SbNO (I212121) / BEEF-vdW / atomic volume: 20.6 Å^3/atom
monoclinic Sc2InAlN4 (Pm, monoclinic), +1% [010] uniaxial strain / DFT (r2SCAN) / atomic volume: 13.5 Å^3/atom